First-principles data

When Rh₃PtGa₂ in P2/m, No. 10 is calculated with SG4, the density of states within about 0.4 eV of the Fermi energy is 0.694 states/eV per atom. We ran DFT-HSE06 on a neutral Sn vacancy (next to 1 Au and 1 Sn) in Sr3AuSn3 in P-1 (28-atom cell, from the pure elements) (remark: doubtful: it includes the strain energy of another functional's geometry) and found that its E_f is 1.85 eV. When a neutral S antisite on the Se site (6-fold site) in Cu₂HfSSe₂ in P1̄, No. 2 (24-atom supercell) is calculated with DFT-HSE06, the calculated largest eigenvalue gap in the neighborhood of the Fermi level is 1.514 eV and the calculated energy gap between occupied and unoccupied states is 1.514 eV. We ran DFT-r2SCAN on Ta₂Mo₄C₃ in C2/m, No. 12 and found that its density of states within about 0.4 eV of the Fermi energy is 0.424 states/eV per atom. When BaSb₂O₄ in C2/m, No. 12 is calculated with MACE-MPA-0+D3(BJ) (machine-learned potential), the cell volume per atom is 20.8 Å^3/atom. When PbSnSe₂ in P4/nmm, No. 129 is calculated with DFT-HSE06 (remark: doubtful: the k-points may have missed a band edge, or a crossing of bands), the calculated smallest direct gap is 0.167 eV. We ran DFT-HSE06 on the (010) surface of Li3Tl2Br5 in C2/m (6.3 Å film) and found that its calculated smallest direct gap is 4.176 eV. We ran DFT-PBEsol on Al substituting for Zn in Rb2ZnAsH in P21/m (1 in 6) (remark: doubtful) and found that its calculated largest eigenvalue gap in the neighborhood of the Fermi level is 0.829 eV. When a neutral vanadium monovacancy (next to 4 Ti and 4 V) in TiV₃ in Fm3̄m, No. 225 (32-atom supercell) is calculated with DFT-HSE06, the density of states within about 0.4 eV of the Fermi energy is 1.083 states/eV per atom. When Ti₃Pt₂NiAl₃ in P6̄2m, No. 189 is calculated with DFT-PBEsol, the cell volume per atom is 14.9 Å^3/atom. When a (112̄0)-oriented surface of AgCu in R3̄m, No. 166 (film 6.9 angstroms in thickness) is calculated with DFT-r2SCAN (remark: doubtful), the density of states within about 0.2 eV of the Fermi energy is 0.266 states/eV per atom. When a (001)-oriented film of SrIr₄Ga₂Ge₄ (approximately 9 Å thick, indexed in the ordered unit cell, with Pb on the outermost Ge sites) is calculated with optB88-vdW, the density of states within about 0.2 eV of the Fermi energy is 0.396 states/eV per atom.